Computed values

Within r²SCAN+SOC, a neutral Mo vacancy (3-fold site) in Nb2MoAlC2 (P3m1) (48-atom cell) is found to have a density of states within about 0.4 eV of the Fermi level of 0.390 states/eV per atom.

Within PBEsol, the GaInB2As4(010) surface (P1) (9.2 Å film) is found to have an electron affinity of 4.54 eV.